Computed values

1. bixbyite indium oxide, Mg–Zr complex (Mg$_{\mathrm{In}}$–Zr$_{\mathrm{In}}$), charge +1, spin 1/2, on the In site with 6 O at a mean 2.18 Å and the In site with 6 O at a mean 2.19 Å, about C1 symmetry, nucleus: In with 6 O at 2.12 to 2.29 Å, 2.29 Å from the atom with the most spin: PBEsol on HSE06 geometries quadrupolar coupling constant C$_{Q}$ of ¹¹⁵In 152 MHz, net spin within the atom's Voronoi cell -0.004 electrons
2. monoclinic zirconia, Ca–Ta complex (Ca$_{\mathrm{Zr}}$–Ta$_{\mathrm{Zr}}$), charge -2, spin 1/2, about C1 symmetry, nucleus: Zr with 7 O at 2.06 to 2.27 Å, 3.43 Å from the atom with the most spin: DD-PBE0 on HSE06 geometries (remark: not checked against measurements) quadrupole interaction constant eQV_zz/h for zirconium-91 -23.5 MHz
3. C (space group Fd-3m), Sn on C's site next to a vacancy of C, net spin 2 μB at charge 0 and 1 μB at charge -1: DD-r2SCAN ΔQ (0/-1) 0.18 amu^½ Å, ΔR$_{max}$ between charge states 0 and -1 0.01 Å
4. rearranged m-HfO$_{2}$(001) slab with HBr adsorbed on the bare surface at an areal density of 8.5 nm⁻², reaction HBr(g) → HBr(surface, split or whole), 1.05 nm² cell: HSE06//r2SCAN+rVV10 (remark: not checked against measurements; a rebuilt layer, which a real surface needn't reach) mean energy change of the reaction on going from 5.7 nm⁻² to this coverage -0.68 eV
5. interstitial O near the interface of SiO2 on Si(001), 0.1 Å into the amorphous SiO2 from interface 1, bonded to 2 Si at charge 0: TASK (remark: one site in one model; shallow levels aren't counted) stable charge state throughout the Si band gap 0.00 e
6. ZnO (zinc oxide), F–vacancy complex (F$_{\mathrm{O}}$–V$_{\mathrm{Zn}}$), net spin 1 μB at charge 0 and 0 μB at charge -1: HSE06 hybrid DFT (remark: such barriers missed their lab check, and real ones can be far lower) classical barrier for electron capture at charge state 0 (configuration-coordinate diagram) 0.19 eV, electron capture barrier from Marcus theory (initial charge state 0) 0.41 eV, Marcus hole-capture barrier, q = -1 0.00 eV
7. non-crystalline Ga-Zn oxide of metal composition Ga:Zn = 5:1, O atom (bonded to 3 Ga; 2.38 Å from the defect) at interstitial H (charge -1; as H on metal; nearest metals Ga at 1.6 Å, Ga at 1.6 Å, Ga at 2.9 Å, Ga at 3.0 Å and Ga at 3.3 Å): r2SCAN meta-GGA (remark: not checked against measurements; a learned potential made the glass; usually not the lowest form at this charge; without the cell's charged background, about 0.2 eV higher per unit of positive charge; with the core hole its sign may differ) initial-state O 1s core-level shift (CLS) from the mean O binding energy in the defect-free film 0.20 eV, initial-state O 1s core-level binding energy shift relative to the same atom in the defect-free structure -0.38 eV
8. α-cristobalite SiO$_{2}$(101) with a single-silanol density of 4.9 nm⁻², band of the O-H stretch of hydrogen-bonded OH bonded to Si (one mode per cell) at the reacting site before the step O-HfCl(OH)2* + H2O → O-Hf(OH)3* + HCl (earlier: HfCl4 binds at O-H and loses Cl as HCl, then H2O replaces the grafted group's Cl with OH, releasing HCl (twice)), 1.6 nm² cell: r2SCAN+rVV10 (remark: such values missed their lab check in r2SCAN+rVV10; rough for a hydrogen-bonded group) anharmonic frequency (Morse estimate) 3158 cm^-1